Simulation summary

Within r²SCAN, Y2Ir3CuSi4 (space group P-4m2) is found to have a 4d-projected electron count per Y site in the occupied bands of 2.1, an occupied Y 4d band centre relative to EF of -2.87 eV, a 5d-projected electron count per Ir site in the occupied bands of 8.2, an occupied Ir 5d band centre relative to EF of -3.43 eV, a 3d-projected electron count per Cu site in the occupied bands of 9.7 and an occupied Cu 3d band centre relative to EF of -3.68 eV.
IrTlPbH6 (space group P3m1) was studied in r²SCAN, where its 5d-projected electron count per Ir site in the occupied bands equals 8.0, its normalized first moment of the occupied Ir 5d projected density of states about the VBM equals -2.10 eV, its 6s-projected electron count per Tl site in the occupied bands equals 1.9, its normalized first moment of the occupied Tl 6s projected density of states about the VBM equals -3.64 eV, its 6p-projected electron count per Tl site in the occupied bands equals 0.9 and its normalized first moment of the occupied Tl 6p projected density of states about the VBM equals -2.95 eV.
Within r2SCAN+rVV10, Ba2HgO2At2 (space group C2/m) is found to have a 5p-projected electron count per Ba site in the occupied bands of 5.9, a normalized first moment of the occupied Ba 5p projected density of states about the VBM of -11.37 eV, a 5d-projected electron count per Hg site in the occupied bands of 9.7, a normalized first moment of the occupied Hg 5d projected density of states about the VBM of -6.01 eV, a 2p-projected electron count per O site in the occupied bands of 5.3 and a normalized first moment of the occupied O 2p projected density of states about the VBM of -1.77 eV.
barium gadolinium niobate (space group Fm-3m, no. 225) was studied in r²SCAN, where its 4d-projected electron count per Nb site in the occupied bands equals 2.6, its normalized first moment of the occupied Nb 4d projected density of states about the VBM equals -3.34 eV, its 2p-projected electron count per O site in the occupied bands equals 5.0 and its normalized first moment of the occupied O 2p projected density of states about the VBM equals -1.77 eV.
Within r²SCAN, Sc4Sb2PSe (space group P2/m, no. 10) is found to have a 3p-projected electron count per P site in the occupied bands of 4.2, an occupied P 3p band centre relative to EF of -3.39 eV, a 4p-projected electron count per Se site in the occupied bands of 4.8 and an occupied Se 4p band centre relative to EF of -4.90 eV.
Ba2Ca3Si4 (space group C2/m, no. 12) was studied in r²SCAN, where its 5p-projected electron count per Ba site in the occupied bands equals 6.0, its occupied Ba 5p band centre relative to EF equals -13.85 eV, its 3p-projected electron count per Si site in the occupied bands equals 3.8 and its occupied Si 3p band centre relative to EF equals -1.98 eV.
Within r²SCAN, LaPd2In2 (space group P21/m, no. 11) is found to have a 5d-projected electron count per La site in the occupied bands of 2.0, an occupied La 5d band centre relative to EF of -2.26 eV, a 4f-projected electron count per La site in the occupied bands of 0.2, an occupied La 4f band centre relative to EF of -1.86 eV, a 4d-projected electron count per Pd site in the occupied bands of 9.3 and an occupied Pd 4d band centre relative to EF of -3.17 eV.
Within r²SCAN, Y3Zn3Sn2 (space group Cmcm, no. 63) is found to have a 4d-projected electron count per Y site in the occupied bands of 2.3, an occupied Y 4d band centre relative to EF of -1.92 eV, a 3d-projected electron count per Zn site in the occupied bands of 9.9, an occupied Zn 3d band centre relative to EF of -7.54 eV, a 5s-projected electron count per Sn site in the occupied bands of 1.5 and an occupied Sn 5s band centre relative to EF of -7.90 eV.
6H-perovskite Ba3BiRu2O9 was studied in r²SCAN, where its 5p-projected electron count per Ba site in the occupied bands equals 5.9, its normalized first moment of the occupied Ba 5p projected density of states about the VBM equals -12.15 eV, its 6s-projected electron count per Bi site in the occupied bands equals 1.7, its normalized first moment of the occupied Bi 6s projected density of states about the VBM equals -8.49 eV, its 6p-projected electron count per Bi site in the occupied bands equals 1.2 and its normalized first moment of the occupied Bi 6p projected density of states about the VBM equals -5.33 eV.
Zr5NiPb3 (space group P63/mcm) was studied in r²SCAN, where its 4d-projected electron count per Zr site in the occupied bands equals 3.1, its occupied Zr 4d band centre relative to EF equals -1.65 eV, its 3d-projected electron count per Ni site in the occupied bands equals 8.8, its occupied Ni 3d band centre relative to EF equals -2.27 eV, its 6s-projected electron count per Pb site in the occupied bands equals 1.5 and its occupied Pb 6s band centre relative to EF equals -9.13 eV.
Within r2SCAN+U, RbTl2WF6 (space group C2/m, no. 12) is found to have a 5d-projected electron count per W site in the occupied bands of 3.8, a normalized first moment of the occupied W 5d projected density of states about the VBM of -2.51 eV, a 2p-projected electron count per F site in the occupied bands of 5.6 and a normalized first moment of the occupied F 2p projected density of states about the VBM of -5.03 eV.
K2PtNpO6 (space group I4/mmm) was studied in r²SCAN, where its 3p-projected electron count per K site in the occupied bands equals 6.0, its occupied K 3p band centre relative to EF equals -13.22 eV, its 5d-projected electron count per Pt site in the occupied bands equals 7.7, its occupied Pt 5d band centre relative to EF equals -3.56 eV, its 6d-projected electron count per Np site in the occupied bands equals 1.8 and its occupied Np 6d band centre relative to EF equals -4.62 eV.